Computed values

MoS2 on PtSTe was studied in r2SCAN+rVV10 with HSE06 band edges, where its electron barrier from the lower sheet into the upper equals -0.294 eV.
Within r2SCAN meta-GGA, V6C5 (space group No. 151) is found to have a bulk modulus of 251 GPa.
the AlSb(100) [F-43m]/YNiSb(100) [F-43m] heterojunction, coincidence cell 3 was studied in r2SCAN+rVV10 with HSE06 band edges, where its valence offset (film less substrate) equals -0.315 eV and its conduction offset (film less substrate) equals 0.838 eV.
the Co(10-10) [P6_3/mmc]/MnGa(110) [P4/mmm] interface was studied in r2SCAN+rVV10, where its work of separation equals 3.25 J/m², its shortest distance across equals 2.32 Å and its contact potential equals 0.366 eV.